Simulation summary

r²SCAN run on hydroxylborite (Mg₃(BO₃)(OH)₃) finished: electron DOS effective mass = 0.79 m_e, effective density of states in the conduction band at room temperature = 1.8e+19 per cm³, energy offset of the second conduction band from the first = 2.69 eV, effective mass of a hole (m*h) = 32 m_e, hole DOS mass mdh = 36 m_e, valence band effective density of states Nv at room temperature = 5.5e+21 per cm³
r2SCAN+U run on K₂UI₂Br₄ (C2/m) finished: separation of the two highest valence bands in the VBM spin channel = 0.00 eV
r²SCAN run on LaIr3Al2 (P6/mmm) finished: DOS at EF with SOC = 0.60 per eV per atom, binding energy per atom relative to free atoms (SOC included) = 5.94 eV atom⁻¹
r²SCAN run on Hf5Mn4Ga (P4/mmm) finished: E_form = -0.12 eV atom⁻¹
r²SCAN run on Pd8AuGe2 (Immm) finished: E_form = -0.32 eV atom⁻¹
r²SCAN run on γ-Cu3Sn (Fm-3m) finished: spectral reflectance R(λ) at 450 nm = 62 %, spectral reflectance R(λ) at 550 nm = 61 %, spectral reflectance R(λ) at 633 nm = 56 %, spectral reflectance R(λ) at 650 nm = 54 %
r2SCAN+rVV10 run on C₇H₇Cl₂CuNO (P1̄) finished: E_form = -0.27 eV atom⁻¹
r2SCAN+rVV10 run on Cu(NO₃)₂·6H₂O (P1̄) finished: E_form = -0.87 eV atom⁻¹; vs expt.: formation enthalpy -2110 kJ/mol for Cu(NO3)2(H2O)6, or -0.81 eV/atom (298.15 K)